orthorhombic ZnCu2GeS2Te2 (space group Fmm2, No. 42) (external pressure of 4 GPa) was studied in DFT (r2SCAN), where its volume equals 21.4 Å³ per atom.